| crystal | symmetry | system | functional | mean tensile surface stress (τ_11 + τ_22)/2 [N/m] |
|---|---|---|---|---|
| MnRhSb | F-43m | (100) surface, ending in half a plane of Rh over MnSb | r²SCAN | 1.0 |
| PrAs | Fm-3m | (111) surface, ending in half a plane of Pr over As | r2SCAN+rVV10 | -0.5 |